Computed values

gas-phase dissociative electron attachment e⁻ + Ru(CNMe) → Ru⁻ + CNMe, CNMe: methyl isocyanide by PBE0-D3(BJ)//ωB97X-D3(BJ) (remark: not checked against measurements; an atom's spin-orbit lowering may be too small) → thermodynamic threshold (T = 0 K) 1.16 eV
the gas-phase ion-pair formation e⁻ + IrCp2 → IrCp⁺ + Cp⁻ + e⁻ by PBE0-D3(BJ)//ωB97X-D3(BJ) (remark: not checked against measurements) → thermodynamic threshold (T = 0 K) 9.27 eV
the gas-phase dissociative ionization e⁻ + PdO(OH) → PdO⁺ + OH + 2 e⁻ by r²SCAN-D4//ωB97X-D3(BJ) (remark: not checked against measurements) → thermodynamic threshold (T = 0 K) 11.89 eV
gas-phase dissociative electron attachment e⁻ + CoCl2(OMe2) → CoCl2⁻ + Me2O by B2GP-PLYP-D3(BJ)//ωB97X-D3(BJ) (remark: not checked against measurements; spin-contaminated) → thermodynamic threshold (T = 0 K) -1.76 eV
gas-phase dissociative ionization e⁻ + Si(nPr)(OMe)3 → Si(OMe)3⁺ + nPr + 2 e⁻ by r²SCAN-D4//ωB97X-D3(BJ) (remark: not checked against measurements) → thermodynamic threshold (T = 0 K) 9.84 eV
dissociative (e,2e) ionization of gas-phase Sc(SH)3 to SH⁺ and neutral Sc(SH)2 by ωB97M-V//ωB97X-D3(BJ) (remark: not checked against measurements) → thermodynamic threshold (T = 0 K) 14.25 eV
the gas-phase dissociative electron attachment e⁻ + Sn(allyl)Cl3 → Sn(allyl)Cl2 + Cl⁻ by r²SCAN-D4//ωB97X-D3(BJ) (remark: not checked against measurements) → thermodynamic threshold (T = 0 K) -0.15 eV
gas-phase ion-pair formation e⁻ + TiCl3(NHtBu) → TiCl3⁻ + NHtBu⁺ (rearranged) + e⁻ by ωB97M-V//ωB97X-D3(BJ) (remark: not checked against measurements) → thermodynamic threshold (T = 0 K) 5.89 eV
gas-phase dissociative electron attachment e⁻ + Ti(OMe)3(SMe) → Ti(OMe)2(SMe) + OCH3⁻ by B2GP-PLYP-D3(BJ)//ωB97X-D3(BJ) (remark: not checked against measurements) → thermodynamic threshold (T = 0 K) 2.77 eV
gas-phase DEA reaction Y(SiH3)Cl2 + e⁻ → Y(SiH3)Cl⁻ + Cl by B2GP-PLYP-D3(BJ)//ωB97X-D3(BJ) (remark: not checked against measurements) → thermodynamic threshold (T = 0 K) 3.83 eV
gas-phase DEA reaction HfH2F2 + e⁻ → HfH2F⁻ + F by PBE0-D3(BJ)//ωB97X-D3(BJ) (remark: not checked against measurements) → thermodynamic threshold (T = 0 K) 6.54 eV
gas-phase reaction e + GeH2F2 → GeH2F + F⁺ + 2e by PBE0-D3(BJ)//ωB97X-D3(BJ) (remark: not checked against measurements) → thermodynamic threshold (T = 0 K) 22.79 eV
the gas-phase dissociative electron attachment e⁻ + MoCp2(OH)2 → MoCp(OH)2⁻ + Cp by B2GP-PLYP-D3(BJ)//ωB97X-D3(BJ) (remark: not checked against measurements) → thermodynamic threshold (T = 0 K) 1.98 eV
gas-phase dissociative electron attachment e⁻ + FeCpEt(CO) → FeEt(CO) + Cp⁻ by PBE0-D3(BJ)//ωB97X-D3(BJ) (remark: not checked against measurements; a ground state's spin is unsure) → thermodynamic threshold (T = 0 K) 1.15 eV
F⁻ formation from gaseous SiF3(OSiH3) by electron-induced ion-pair dissociation, leaving SiF2(OSiH3)⁺ by B2GP-PLYP-D3(BJ)//ωB97X-D3(BJ) (remark: not checked against measurements) → thermodynamic threshold (T = 0 K) 11.46 eV
electron-impact cracking of Ni(CO)(PH3) gas to Ni(CO)⁺ + PH3 + 2e⁻ by ωB97M-V//ωB97X-D3(BJ) (remark: not checked against measurements; unsure, as CCSD(T) disagrees; the double hybrid and the other functionals disagree) → thermodynamic threshold (T = 0 K) 8.53 eV
gas-phase dissociative electron attachment e⁻ + V(NEtMe)2 → V(NEtMe)⁻ + NEtMe by PBE0-D3(BJ)//ωB97X-D3(BJ) (remark: not checked against measurements) → thermodynamic threshold (T = 0 K) 2.65 eV
gas-phase dissociative electron attachment e⁻ + SH(OMe) → SH⁻ + OCH3 by ωB97M-V//ωB97X-D3(BJ) (remark: not checked against measurements) → thermodynamic threshold (T = 0 K) 0.27 eV
dissociation of an isolated BCl2(OH) molecule into BCl(OH) and Cl⁻ upon capture of a free electron by ωB97M-V//ωB97X-D3(BJ) (remark: not checked against measurements) → thermodynamic threshold (T = 0 K) 1.64 eV
dissociative (e,2e) ionization of gas-phase Co(CO)2(NO)(N2) to CO⁺ and neutral Co(CO)(NO)(N2) by PBE0-D3(BJ)//ωB97X-D3(BJ) (remark: not checked against measurements) → thermodynamic threshold (T = 0 K) 15.35 eV
gas-phase dissociative electron attachment e⁻ + PhOMe → Ph + OCH3⁻, parent molecule: anisole by ωB97M-V//ωB97X-D3(BJ) (remark: not checked against measurements) → thermodynamic threshold (T = 0 K) 2.84 eV
dissociation of gas-phase BF(OH2) on electron capture into neutral F and a loose fragment complex of overall formula B(OH2)⁻ by r²SCAN-D4//ωB97X-D3(BJ) (remark: not checked against measurements; the neutral has a lower form) → thermodynamic threshold (T = 0 K) 1.80 eV
the gas-phase dissociative ionization e⁻ + IrF2Cl → IrFCl + F⁺ + 2 e⁻ by r²SCAN-D4//ωB97X-D3(BJ) (remark: not checked against measurements) → thermodynamic threshold (T = 0 K) 21.07 eV
gas-phase ion-pair formation e⁻ + InH(NMe2) → InH⁺ + NMe2⁻ + e⁻ by CCSD(T)//ωB97X-D3(BJ) (remark: not checked against measurements) → thermodynamic threshold (T = 0 K) 8.63 eV